First-principles data

[r²SCAN+rVV10] a free-standing (100) film of 6 cation layers cut from polar orthorhombic (Pca21) Hf0.5Zr0.5O2, polar axis c, Hf and Zr in alternate planes, 1×2 cell, bare, doped with 1 Ba for Hf and 1 O vacancy per 51 Å² cell, dopants in the middle layers (remark: not checked against measurements): dopant solution energy per Ba atom, rock-salt BaO consumed and monoclinic HfO₂ released = 1.549 eV per Ba